Computed values

α-cristobalite SiO<sub>2</sub>(101) slab bearing 4.9 single silanols (≡Si-OH) per square nanometer of surface, band of the O-H stretch of weakly hydrogen-bonded OH bonded to Si (the lower in wavenumber of 2 such; 3 modes per cell) at the reacting site before the step O-SiMe3* + WF6 → O-WF5* + SiMe3F (earlier: SiMe3(NMe2) binds at O-H and loses NMe2 as HNMe2), 1.6 nm² cell by r²SCAN+rVV10 (remark: such values missed their lab check in r2SCAN+rVV10) -> harmonic frequency ω of the band's lowest-frequency mode 3689 cm-1, ν̃_harm of the band's highest-wavenumber component 3697 cm-1
H-saturated Si(100)-2×1 (two H per dimer, one on each Si), band of the rock of CH3 bonded to C (the 2nd highest in wavenumber of 5 such; 4 modes per cell) at the reacting site after the step Si-H* + Mo(NtBu)2(NMe2)2 → Si-Mo(NtBu)2(NMe2)* + HNMe2, 1.2 nm² cell by r²SCAN+rVV10 (remark: the product may have lower forms) -> harmonic frequency ω of the band's lowest-frequency mode 1036 cm-1, ν̃_harm of the band's highest-wavenumber component 1042 cm-1
bare Ir(111), band of the antisymmetric deformation of CH3 bonded to C (mixed with the bend of CH bonded to two C and Ru; 2 modes per cell) at the reacting site after the step Ru(EtCp)2 → C14H17Ru* + H* (Ru(EtCp)2 dissociates at a C-H bond of an ethyl's CH3), 1.0 nm² cell by r²SCAN+rVV10 (remark: such values missed their lab check in r2SCAN+rVV10; the product may have lower forms) -> harmonic frequency ω of the band's lowest-frequency mode 1470 cm-1, ν̃_harm of the band's highest-wavenumber component 1475 cm-1
bare Ru(0001), band of the rock of CH3 bonded to N (mixed with the antisymmetric N-C stretch of CH3 bonded to N; the 2nd highest in wavenumber of 4 such; 10 modes per cell) at the reacting site after the step Hf(NMe2)4 → Hf(NMe2)3* + NMe2*, 1.0 nm² cell by r²SCAN+rVV10 (remark: such values missed their lab check in r2SCAN+rVV10; the product may have lower forms) -> harmonic frequency ω of the band's lowest-frequency mode 1046 cm-1, ν̃_harm of the band's highest-wavenumber component 1145 cm-1
amorphous InGaZnO4 with 6.9 OH per nm², band of the rock of CH3 bonded to Sn (the lower in wavenumber of 2 such; 3 modes per cell) at the reacting site before the step O-SnMe3* + H2O → O-SnMe2(OH)* + CH4 (earlier: SnMe4 binds at O-H and loses Me as CH4), 1.2 nm² cell by r²SCAN+rVV10 (remark: such values missed their lab check in r2SCAN+rVV10; one small patch, and a learned potential made the glass) -> harmonic frequency ω of the band's lowest-frequency mode 697 cm-1, ν̃_harm of the band's highest-wavenumber component 737 cm-1
hydroxyl-terminated α-Al<sub>2</sub>O<sub>3</sub>(0001) (15.3 μ-OH/nm²), band of the O-H stretch of weakly hydrogen-bonded OH bonded to two Al (the 2nd highest in wavenumber of 3 such; 2 modes per cell) at the reacting site after the step Ru(dmbd)(CO)3 → Ru(dmbd)(CO)2* + CO (dmbd = 2,3-dimethylbutadiene), 1.4 nm² cell by r²SCAN+rVV10 (remark: such values missed their lab check in r2SCAN+rVV10; the product may have lower forms) -> harmonic frequency ω of the band's lowest-frequency mode 3791 cm-1, ν̃_harm of the band's highest-wavenumber component 3806 cm-1